First-principles data

compound; space group; functional; remark; result
SnLiNaF6; P312, no. 149; PET-MAD-S 1.6 (machine-learned potential); -; "shear modulus (Hill average) 29.39 GPa; Young's modulus (Hill average) 74.86 GPa; elastic constant C11 82.28 GPa; elastic constant C12 32.85 GPa; elastic constant C13 42.99 GPa; elastic constant C33 98.93 GPa"
AlZnSbTe; R3m, no. 160; PET-OMat-S (machine-learned potential); -; "shear modulus (Hill average) 25.56 GPa; Young's modulus (Hill average) 64.61 GPa; elastic constant C11 83.16 GPa; elastic constant C12 29.05 GPa; elastic constant C13 23.29 GPa; elastic constant C33 93.48 GPa"
Mg2CaSb2O8; P-3, no. 147; PBEsol; -; "shear modulus (Hill average) 18.84 GPa; Young's modulus (Hill average) 52.01 GPa; elastic constant C11 122.1 GPa; elastic constant C12 64.53 GPa; elastic constant C13 46.10 GPa"
Zr3N; R-3c; MACE-MPA-0 (machine-learned potential); -; "shear modulus (Hill average) 55.63 GPa; Young's modulus (Hill average) 146.7 GPa; elastic constant C11 205.0 GPa; elastic constant C12 102.5 GPa; elastic constant C13 91.71 GPa; elastic constant C33 231.3 GPa"
SnMgPd; F-43m, no. 216; PET-OMAD-S (machine-learned potential); -; "shear modulus (Hill average) 22.72 GPa; Young's modulus (Hill average) 62.37 GPa; elastic constant C11 110.7 GPa; elastic constant C12 66.78 GPa; elastic constant C44 23.25 GPa; Poisson's ratio (Hill average) 0.372"
Ir5Fe; Cmmm, no. 65; PET-OMat-S (machine-learned potential); -; "shear modulus (Hill average) 184.8 GPa; Young's modulus (Hill average) 422.6 GPa; Poisson's ratio (Hill average) 0.143; longitudinal speed of sound in a polycrystal 4.711 km/s; transverse speed of sound in a polycrystal 3.040 km/s; elastic Debye temperature 411.5 K"
Zr2TiMnAl3; P6mm; SevenNet-l3i5 (machine-learned potential); doubtful: this method may have relaxed the cell to another structure than the given one; "shear modulus (Hill average) 50.99 GPa; Young's modulus (Hill average) 134.2 GPa; elastic constant C11 187.2 GPa; elastic constant C12 92.17 GPa; elastic constant C13 74.61 GPa; elastic constant C33 234.8 GPa"
SiGe; P-3m1, no. 164; r²SCAN; -; "shear modulus (Hill average) 62.85 GPa; Young's modulus (Hill average) 151.0 GPa; energy relative to the zinc blende structure 13.36 meV/atom; Poisson's ratio (Hill average) 0.202; Vickers hardness (empirical estimate) 9.490 GPa"
Sn2Cd2SeTe3; Pm; SevenNet-0 (machine-learned potential); -; "shear modulus (Hill average) 5.55 GPa; Young's modulus (Hill average) 15.50 GPa; highest zone-centre vibration of the computed cell 156.0 cm⁻¹; Poisson's ratio (Hill average) 0.396; longitudinal speed of sound in a polycrystal 2.395 km/s; transverse speed of sound in a polycrystal 0.994 km/s"
Hg2Zn2S3Se; P3m1; PET-OMat-S (machine-learned potential); -; "shear modulus (Hill average) 19.34 GPa; Young's modulus (Hill average) 51.79 GPa; elastic constant C11 75.18 GPa; elastic constant C12 39.45 GPa; elastic constant C13 36.79 GPa; elastic constant C33 111.7 GPa"
CdAsSe3; R-3, no. 148; rVV10; -; "shear modulus (Hill average) 14.22 GPa; Young's modulus (Hill average) 36.96 GPa; elastic constant C11 72.47 GPa; elastic constant C12 29.79 GPa; elastic constant C13 15.75 GPa"
AlScN2; C2/m, no. 12; PBEsol; -; "shear modulus (Hill average) 82.18 GPa; Young's modulus (Hill average) 214.6 GPa; Poisson's ratio (Hill average) 0.306; longitudinal speed of sound in a polycrystal 9.009 km/s; transverse speed of sound in a polycrystal 4.767 km/s"
GaAlPSb; Pmc21, no. 26; PET-MAD-S 1.6 (machine-learned potential); -; "shear modulus (Hill average) 37.51 GPa; Young's modulus (Hill average) 93.83 GPa; highest zone-centre vibration of the computed cell 423.2 cm⁻¹; energy of mixing from Al2PSb and Ga2PSb in the Pmc21 structure 6.279 meV/atom; Poisson's ratio (Hill average) 0.251; Vickers hardness (empirical estimate) 5.663 GPa"
Ga4InSb5; Imm2, no. 44; PBEsol; -; "shear modulus (Hill average) 28.28 GPa; Young's modulus (Hill average) 71.23 GPa; Poisson's ratio (Hill average) 0.260; Vickers hardness (empirical estimate) 4.270 GPa; longitudinal speed of sound in a polycrystal 3.939 km/s; transverse speed of sound in a polycrystal 2.245 km/s"
Cu3CrSe4; P-43m, no. 215; MACE-MPA-0 (machine-learned potential); -; "shear modulus (Hill average) 14.53 GPa; Young's modulus (Hill average) 36.23 GPa; elastic constant C11 42.38 GPa; elastic constant C12 14.54 GPa; elastic constant C44 14.96 GPa; Poisson's ratio (Hill average) 0.246"
AgGaSeTe; I212121; PET-OMAD-S (machine-learned potential); -; "shear modulus (Hill average) 15.48 GPa; Young's modulus (Hill average) 42.04 GPa; Poisson's ratio (Hill average) 0.358; longitudinal speed of sound in a polycrystal 3.443 km/s; transverse speed of sound in a polycrystal 1.620 km/s; elastic Debye temperature 180.8 K"
BeMgAsH; P3m1, no. 156; PBEsol; -; "shear modulus (Hill average) 38.75 GPa; Young's modulus (Hill average) 98.07 GPa; elastic constant C11 150.0 GPa; elastic constant C12 68.97 GPa; elastic constant C13 28.08 GPa; elastic constant C33 102.3 GPa"
Ti2ZrS3H3Br3; Cm, no. 8; PET-OMat-S+D3(BJ) (machine-learned potential); -; "shear modulus (Hill average) 28.37 GPa; Young's modulus (Hill average) 72.36 GPa; highest zone-centre vibration of the computed cell 1305 cm⁻¹; energy of mixing from ZrSHBr and TiSHBr in the R3m structure 13.15 meV/atom; Poisson's ratio (Hill average) 0.275"
AgBa2KBr6; R3, no. 146; MACE-MPA-0 (machine-learned potential); -; "shear modulus (Hill average) 4.45 GPa; Young's modulus (Hill average) 12.39 GPa; elastic constant C11 25.09 GPa; elastic constant C12 16.56 GPa; elastic constant C13 16.25 GPa; elastic constant C33 23.49 GPa"
TaSi3Ge4; R3m, no. 160; PET-OMAD-S (machine-learned potential); -; "shear modulus (Hill average) 28.65 GPa; Young's modulus (Hill average) 76.71 GPa; elastic constant C11 114.7 GPa; elastic constant C12 47.28 GPa; elastic constant C13 59.99 GPa; elastic constant C33 164.8 GPa"
PtMg2BaSi; I4mm, no. 107; PET-OMAD-S (machine-learned potential); -; "shear modulus (Hill average) 25.33 GPa; Young's modulus (Hill average) 66.08 GPa; elastic constant C11 91.24 GPa; elastic constant C12 28.00 GPa; elastic constant C13 44.73 GPa; elastic constant C33 92.31 GPa"
aluminum monoxycarbide; P-4m2, no. 115; MACE-MPA-0 (machine-learned potential); -; "shear modulus (Hill average) 92.76 GPa; Young's modulus (Hill average) 236.2 GPa; elastic constant C11 346.2 GPa; elastic constant C12 89.39 GPa; elastic constant C13 122.4 GPa; elastic constant C33 223.4 GPa"
AlIn3PSb3; R3m, no. 160; MACE-MPA-0 (machine-learned potential); -; "shear modulus (Hill average) 19.02 GPa; Young's modulus (Hill average) 50.19 GPa; elastic constant C11 76.62 GPa; elastic constant C12 33.09 GPa; elastic constant C13 28.58 GPa; elastic constant C33 82.68 GPa"
Pt2Te2Cl3F; P1, no. 1; rVV10; -; "shear modulus (Hill average) 13.98 GPa; Young's modulus (Hill average) 35.62 GPa; highest zone-centre vibration of the computed cell 318.2 cm⁻¹; Poisson's ratio (Hill average) 0.274"